tetragonal GeSi3 (I-42d, #122)
functional: GFN1-xTB (tight binding)
average volume per atom: 22.6 Å3/atom

orthorhombic CdPd (Pnma, #62)
functional: SG4
ΔH_f: -0.34 eV atom⁻¹

monoclinic Al2Ga2PSb3 (Cm, #8)
functional: DFT-PBEsol
lowest zone-center optical phonon frequency (negative if imaginary): 46.22 1/cm

KNa2TlBr3Cl (Pm)
functional: HSE03
computed VBM–CBM gap: 4.24 eV

Sc2YGaN4 (R3m)
functional: DFT (LDA)
harmonic mean of the directional hole effective masses: 0.626 m₀

tetragonal Al4As3P (P-4m2, #115), +2% equibiaxial strain in (001)
functional: PET-MAD-S 1.6+D3(BJ) (machine-learned potential)
average volume per atom: 22.4 Å3/atom

monoclinic Ag2Br4Pb (C2/m, #12), +1.5% equibiaxial strain in (010)
functional: DFT-PBEsol
elastic strain energy: 0.756 meV per atom
direction-averaged in-plane stress σ_ip (positive for tension): 0.248 GPa

Li2HF (C2/m)
functional: HSEsol
remark: doubtful: it includes the strain energy of another functional's geometry
energy relative to the composition-weighted average of LiF and LiH in their Fm-3m forms: 22.95 meV per atom

TaCoIr2 (I-4m2)
functional: r2SCAN+rVV10
electronic DOS in a window of about ±0.2 eV centered on the Fermi energy: 0.822 states/eV per atom
avg. Fermi velocity v_F: 2.738 10⁵ m/s

monoclinic CsRbS4SrTh (P2/m, #10)
functional: B1WC
computed direct band gap: 3.251 eV

trigonal STeW (P-3m1, #164), +1.6% equibiaxial strain in (0001)
functional: HSE06+D3(BJ)
computed direct band gap: 1.735 eV

rhombohedral C2Ge5Si3 (R3m, #160)
functional: PET-OMAD-S (machine-learned potential)
remark: without LO-TO splitting
highest Γ-point phonon frequency: 639 1/cm

P8Se3S (P1)
functional: HSE06+D3(BJ)
ω_max(Γ) of the simulation cell: 522.8 1/cm
energy relative to the composition-weighted average of P2Se and P2S in their C2/m forms: 0.355 meV per atom

monoclinic Al2AsIn2NP2 (Pm, #6)
functional: MACE-MPA-0 (machine-learned potential)
aggregate compressional wave velocity V_P: 5.297 km/s
transverse wave speed c_T in a polycrystalline solid: 2.710 km/s
Debye temperature (elastic): 327.8 K

orthorhombic AlBN2 (Pmn21, #31), pressure: 12 GPa
functional: DFT-PBEsol
computed VBM–CBM gap: 3.93 eV

V3WSi2C2 (P3m1), on the lattice of V3WAl2C2
functional: r2SCAN+SOC
electronic DOS in a window of about ±0.2 eV centered on the Fermi energy: 0.791 states/eV per atom